DFT results

Task: estimate the transition-state theory with Eckart tunneling on ωB97M-V//ωB97X-D3(BJ) result for the gas-phase reaction Hf(CH3)2Cp2 + HOSiH2OSiH2OH → Hf(OSiH2OSiH2OH)(CH3)Cp2 + CH4 (path: direct proton transfer from the second OH; second reactant: a molecular model of a pair of neighbouring silanols; surface modeled: silica) (remark: not checked against measurements).
Answer: log10 per-collision reaction probability (HPL, 100 °C) -9.2, log10 per-collision reaction probability (HPL, 200 °C) -9.0, log10 per-collision reaction probability (HPL, 300 °C) -8.9 and log10 per-collision reaction probability (HPL, 400 °C) -8.8

Q: What does HSE06 ΔSCF on r²SCAN+rVV10 geometries give for a C atom (in a molecule with no bond to the surface; bonded to 3 H and C; one of 4 alike) of intact adsorbed SiH2(NEt2)2 on hydroxylated α-Al2O3(0001), with 15.3 bridging OH per nm² (coverage 0.73 per nm²) (remark: not checked against measurements)?
A: The C 1s core-level shift (CLS) relative to C bonded to 3 H and C in gas-phase SiH2(NEt2)2 is -0.95 eV.

Task: estimate the HISS result for Si on Ga's site with added H near the interface of amorphous Al2O3 on β-Ga2O3(-201) (2.3 Å into the β-Ga2O3 from interface 1) (remark: one site in one model; its depth differs with its charge; not checked against measurements).
Answer: binding energy (positive if bound) relative to a free H atom (Fermi level at the VBM of β-Ga2O3) 6.06 eV, binding energy (positive if bound) relative to a free H atom (Fermi level at mid-gap of β-Ga2O3) 3.38 eV and binding energy (positive if bound) relative to a free H atom (Fermi level at the CBM of β-Ga2O3) 0.71 eV

Task: estimate the r2SCAN result for Ge in an interstitial position in MoP (P-6m2) (remark: not checked against measurements; it pushes an atom of P off its site).
Answer: heat of solution of Ge from bulk germanium 5.96 eV

Q: What does HSE06 give for a Be-on-B substitution complexed with a C-on-B substitution in c-BN (in its lowest form at each charge) (remark: the pair may not be bound; not checked against measurements)?
A: The CTL (0/-2) referenced to the valence band edge, cell volume changed hydrostatically by +1.5% is 5.642 eV, the (0/-2) charge transition level above the VBM at -1% strain under uniaxial stress along [110], most favorable defect orientation is 5.698 eV and the (0/-2) charge transition level above the VBM at +1% strain under uniaxial stress along [110], most favorable defect orientation is 5.615 eV.

Task: estimate the r2SCAN result for ZrN (Fm-3m) (in compression along [110], other stresses relaxed).
Answer: dilatation ΔV/V0 at an applied compressive strain of 0.8% -0.4 %, dilatation ΔV/V0 at an applied compressive strain of 2% -0.9 %, dilatation ΔV/V0 at an applied compressive strain of 4% -1.8 %, dilatation ΔV/V0 at an applied compressive strain of 6% -2.8 %, dilatation ΔV/V0 at an applied compressive strain of 8% -3.9 % and dilatation ΔV/V0 at an applied compressive strain of 10% -5.0 %

Q: What does r2SCAN give for substitutional Ga complexed with substitutional Te in Si-I (in its lowest form at each charge)?
A: The (+/0) defect level above the top of the valence band is 0.74 eV, the pressure coefficient of ε(+1/0) − EV is -11 meV/GPa and the pressure coefficient of EC − ε(+1/0) is -7 meV/GPa.

Task: estimate the r²SCAN + one-dimensional multiphonon theory with HSE06 coupling result for Au on Si's site in 3C-SiC (F-43m) (net spin 2 μB at charge -1 and 1 μB at charge -2) (remark: the spin is unsure; one charge would lose its carrier to a band; the carrier changes its orbital on the way; such values missed their lab check badly, and real capture can be far faster).
Answer: σn(T = 300 K) for direct multiphonon capture of an electron at a defect of charge -1 4.9e-18 cm²

Task: estimate the HSE06 on r²SCAN geometries result for an In atom (bonded to 4 O; 3.53 Å from the defect) at an O vacancy holding one H (charge +1; as H on metal; the missing O was bonded to 1 In, 1 Ga and 2 Zn; nearest metals Ga at 1.8 Å, Zn at 2.0 Å, In at 2.5 Å, Zn at 2.6 Å and Ga at 3.2 Å) in a-In–Ga–Zn–O with cation ratio In:Ga:Zn = 1:1:4 (remark: such values missed their lab check, which had only other elements; a learned potential made the glass; the sign means little, as η is near 1).
Answer: ¹¹⁵In quadrupolar coupling constant C_Q -207 MHz

Task: estimate the r²SCAN+rVV10 result for a surface O atom (bonded to 3 Ti, and to Hf of the adsorbate; 0.2 Å above the adsorbate-free surface's top heavy atom) beside reacted Hf(NEtMe)4 (turned into C12H35HfN4 (with H3 from the slab, on O)) on fully oxygen-covered TiN(111), with the O adatoms extending the N sublattice and a third of them carrying H (coverage 0.62 per nm²) (remark: an idealized termination; other products may be lower).
Answer: shortest O–Ti bond length 2.19 Å, distance from O to its farthest bonded Ti neighbor 2.22 Å and interatomic distance of the O-Hf bond (substrate to adsorbate) 2.05 Å

Q: What does r²SCAN+rVV10 give for the reaction B-N + CH3OH → B-OCH3 + H-N of one molecule with one B-N bond in amorphous SiBCN with 8 at.% H (Si28B24N54C8H10 model) (at the bond with the lowest transition state found) (remark: barely checked against measurements; the glass is a bond-switching model; this glass's gap and easiest reactions may be those of defects; probably about 0.2 eV too low, to judge by coupled cluster on molecules; the molecule may have easier ways to react; the attacked bond doesn't fully break)?
A: The reaction barrier measured from the molecule's most stable state beside the bond is 0.06 eV.

Q: What does harmonic transition-state theory on optB88-vdW//rev-vdW-DF2 give for the Langmuir–Hinshelwood step Al(CH3CH(CH2)CH3)2* + Ti(CH3)Cl3* → Al(CH3CH(CH2)CH3)2Cl* + Ti(CH3)Cl2* on the Al-terminated Al3Ti(110) slab (remark: the same calculation in rev-vdW-DF2 missed its lab check on barriers; only an estimate, as no saddle converged)?
A: The log10 of the forward reaction rate per site in s⁻¹ at unit coverages and 200 °C is 7.6, the log10 of the forward reaction rate per site in s⁻¹ at unit coverages and 300 °C is 8.5, the log10 of the forward reaction rate per site in s⁻¹ at unit coverages and 400 °C is 9.2 and the common logarithm of the rate constant of the back reaction in s⁻¹ per site, at 300 °C and unit coverages is 11.3.